HfO₂ (amorphous, 6.7 surface F per nm²), surface Hf atom (bonded to 6 O, and to F of the adsorbate; 3.8 Å below the adsorbate-free surface's top heavy atom; one of 2 alike) beside reacted NF3 (split into NO (with O from the slab, with no bond to the surface) and 3 × F (on Hf)), coverage 0.84 per nm²; r²SCAN ΔSCF on r²SCAN+rVV10 geometries (remark: its lab check passed, but had no case like this; one small patch, and a learned potential made the glass; the surface is metastable, as it has a lower form; other products may be lower; less sure for a transition metal in a compound); core-level Hf 4f7/2 binding-energy shift (relative to the substrate's own line): 0.59 eV; initial-state part of the Hf 4f7/2 shift (relative to the substrate's own line): 0.52 eV; final-state (screening) part of the Hf 4f7/2 shift (relative to the substrate's own line): 0.07 eV